* 4H-SiC in P6$_{3}$mc, #186, vacancy-vacancy pair (V$_\text{C}$–V$_\text{C}$), 4H polytype, charge 0, on the C site with 4 Si at 1.89 Å: DFT-r2SCAN (remark: such values missed their lab check) C 1s binding-energy shift from the defect-free crystal in the initial-state approximation (average of 2 atoms 2.6 Å from the defect center) -0.03 eV, defect-induced change in the 1s binding energy of one carbon atom 2.7 Å from the center of the defect (initial-state model, relative to the perfect crystal) 0.17 eV, defect-induced change in the 1s binding energy of one carbon atom 3.4 Å from the center of the defect (initial-state model, relative to the perfect crystal) 0.34 eV, initial-state ΔE$_{B}$(C 1s) w.r.t. perfect crystal (avg. of 2 atoms at r = 4.0 Å from defect center, lower-valued of 2 site types at this r) 0.16 eV, C 1s BE(defective) − BE(pristine), initial state only, 2-atom mean for the higher-valued of 2 kinds of site at 4.0 Å from the defect centre 0.34 eV, defect-induced change in the 1s binding energy of one carbon atom 4.6 Å from the center of the defect (initial-state model, relative to the perfect crystal) 0.13 eV
* otherwise H-passivated Si(001)-(2 × 1) surface, reaction SnH2* → Sn* + H2(g) (elimination from an adsorbed fragment; the group's H leaves with one of its own H atoms) bridging neighbouring atoms of two dimers in one row (Si and Si), 2.36 nm² cell: transition-state theory on rev-vdW-DF2//r²SCAN+rVV10 (remark: not checked against measurements) log₁₀ k at 400 °C (barrier crossing, k in s⁻¹) 3.3, log₁₀ k at 600 °C (barrier crossing, k in s⁻¹) 5.6, log₁₀ k at 800 °C (barrier crossing, k in s⁻¹) 7.1, log₁₀ k at 1000 °C (barrier crossing, k in s⁻¹) 8.1